Calculated properties

With r²SCAN+rVV10, we obtain for SiCl₄ on clean Nb(110) (coverage 0.81 per nm², reacted: split into SiCl (on Nb) and 3 × Cl (on Nb), 3 Si-Cl bonds opened) (remark: this method missed its lab check; other products may be lower) a reactive adsorption energy from the gas (negative if exothermic) of -7.18 eV.
Calculations on ZrCp(NMe2)3 adsorbed on Ge(100)-(2×1), with one Cl on each dimer atom (coverage 0.78 per nm², reacted: split into ZrC9H17N2Cl (with Cl from the surface, unbound) and C2H6N (on Ge), 1 Zr-N bond opened) with rev-vdW-DF2//r²SCAN+rVV10 (remark: not checked against measurements; other products may be lower) yield a reactive adsorption energy from the gas (negative if exothermic) of -1.37 eV.
With vdW-DF2, we obtain for GaCl₃ on clean TiN(100) (coverage 0.86 per nm², reacted: split into GaCl (on Ti) and 2 × Cl (on Ti), 2 Ga-Cl bonds opened) (remark: the same calculation in r2SCAN+rVV10 missed its lab check; counts from the monomer, though the vapour can be largely dimers; other products may be lower) a reactive adsorption energy from the gas (negative if exothermic) of -3.82 eV.
With r²SCAN+rVV10, we obtain for TiCl4 adsorbed on bare anatase TiO2(001) (coverage 0.78 per nm², reacted: split into TiCl2 (on O) and 2 × Cl (on Ti), 2 Ti-Cl bonds opened) (remark: not checked against measurements; the real surface's reconstruction is left out; other products may be lower) a reactive adsorption energy from the gas (negative if exothermic) of -3.98 eV.
With HSE06-D3//r²SCAN+rVV10, we obtain for tBuCOOH adsorbed on α-cristobalite SiO2(101) with 2.4 OSiMe3 and 2.4 OH per nm² (coverage 0.61 per nm², reacted: C6H13O2 (with CH3 from the surface, on Si)) (remark: not checked against measurements; one of several forms of this termination; other products may be lower) a reactive adsorption energy from the gas (negative if exothermic) of -1.33 eV.
With HSE06-D3//r²SCAN+rVV10, we obtain for AlMe3 adsorbed on bare Si(100), with buckled dimers (p(2×2)) (coverage 0.85 per nm², reacted: split into AlC2H6 (on Si) and CH3 (on Si), 1 Al-C bond opened) (remark: the same calculation in r2SCAN+rVV10 missed its lab check; counts from the monomer, though the vapour can be largely dimers) a reactive adsorption energy from the gas (negative if exothermic) of -2.89 eV.
Calculations on hexafluorobutadiene adsorbed on fluorinated monoclinic HfO2(001), with 7.6 bridging F per nm² (coverage 0.95 per nm², reacted: split into C4F5 (on Hf and O) and F (on Hf), 1 C-F bond opened) with ωB97M-V//r²SCAN+rVV10 (remark: not checked against measurements; one of several forms of this termination; the surface is metastable, as it has a lower form; other products may be lower) yield a reactive adsorption energy from the gas (negative if exothermic) of -2.29 eV.
With rev-vdW-DF2, we obtain for AlMe3 adsorbed on bare Co(0001) (coverage 1.19 per nm², reacted: split into AlCH3 (on Co) and 2 × CH3 (on Co), 2 Al-C bonds opened) (remark: the same calculation in r2SCAN+rVV10 missed its lab check; counts from the monomer, though the vapour can be largely dimers) a reactive adsorption energy from the gas (negative if exothermic) of -2.12 eV.